Simulation summary

DFT-r2SCAN run on CoZr₂Hf (Cmcm) finished: theoretical density = 8.87 g cm⁻³, E_compound − E_competing phases = 61 meV per atom, cohesive energy = 5.76 eV/atom, density of states at the Fermi energy = 0.79 per eV per atom
DFT-PBEsol run on Ag₂Pt₄Mg₄Ge₅ (I4̄) finished: theoretical density = 8.69 g cm⁻³, density of states at the Fermi energy = 0.43 per eV per atom
r2SCAN+rVV10 run on InCa₂S₂Br₃ (C2/m) finished: theoretical density = 3.51 g cm⁻³, E_compound − E_competing phases = 48 meV per atom, cohesive energy = 4.01 eV/atom
DFT-PBE run on Y2MgZn2 (Cmmm) finished: theoretical density = 4.72 g cm⁻³, E_compound − E_competing phases = 31 meV per atom, cohesive energy = 2.71 eV/atom, density of states at the Fermi energy = 1.05 per eV per atom
optB86b-vdW run on SnIBr (Pnma) finished: theoretical density = 5.36 g cm⁻³, E_compound − E_competing phases = -5 meV per atom
r2SCAN+rVV10 run on OsNaCl₆ (R3̄) finished: theoretical density = 3.65 g cm⁻³, E_compound − E_competing phases = 15 meV per atom, cohesive energy = 3.25 eV/atom
r2SCAN+rVV10 run on Ir₂Y₄Li₃I₆ (Pm) finished: theoretical density = 5.96 g cm⁻³, E_compound − E_competing phases = 39 meV per atom, cohesive energy = 4.31 eV/atom, density of states at the Fermi energy = 0.38 per eV per atom
DFT-r2SCAN run on TiAl3-type Pd3Tl (I4/mmm) finished: theoretical density = 13.16 g cm⁻³, E_compound − E_competing phases = 6 meV per atom, cohesive energy = 3.84 eV/atom, density of states at the Fermi energy = 0.33 per eV per atom
DFT-r2SCAN run on Sn₂CuNi (P6₃/mmc), no spin finished: theoretical density = 8.14 g cm⁻³, cohesive energy = 3.86 eV/atom, density of states at the Fermi energy = 0.306 per eV per atom
rev-vdW-DF2 run on tetragonal BiLaOS₂ finished: theoretical density = 6.23 g cm⁻³, E_compound − E_competing phases = 1 meV per atom
r2SCAN+rVV10 run on MnK₂Cl₆ (Fm3̄m) finished: theoretical density = 2.63 g cm⁻³, E_compound − E_competing phases = -86 meV per atom, cohesive energy = 3.25 eV/atom; vs lab value: density = 2.56 g/cm³ (K2PtCl6 type, powder, X-ray density)
r2SCAN+rVV10 run on Fe₃TlTe₃ (P6₃/m) finished: theoretical density = 7.94 g cm⁻³, cohesive energy = 3.59 eV/atom